Compound  Symmetry  Case  Functional  Computed band gap E_g [eV]
PbSnSSe  Cm  -  DFT-HSE06  0.46
monoclinic Pd5Cd  C2/m  -  AM05  0.00
Ta4Mo  -  (100) film, about 11 Å thick ({210} on the underlying cubic axes), with Ni for the outermost Ta  HISS  0.00
orthorhombic Ba2PtAuAl4  Amm2  -  DFT-r2SCAN  0.00